According to r2SCAN+D3(BJ)-ATM, CdIr2Sn2 in P-3m1 has a heat of formation of -0.17 eV per atom.

At the TPSS level, HfVB4 in Pmmm ((1,1) superlattice) shows a heat of formation of -0.85 eV per atom.

At the optB88-vdW level, VMnIn in I4mm shows a heat of formation of 0.08 eV per atom.

According to MACE-MPA-0 (machine-learned potential), Ti2W7 in P-3m1 has a heat of formation of -0.09 eV per atom.

At the PBEsol level, Sc3Ru2Au in P4/mmm shows a heat of formation of -0.69 eV per atom.

At the SG4 level, Sn3Si2Ge4C3 in Cm shows a heat of formation of 0.39 eV per atom.

At the LDA level, CsMgBeCl5 in P1 (remark: doubtful: it includes the strain energy of another functional's geometry) shows a heat of formation of -1.90 eV per atom.

According to HSE06, Be2Cd2ZnHgS6 in Cm has a heat of formation of -0.74 eV per atom.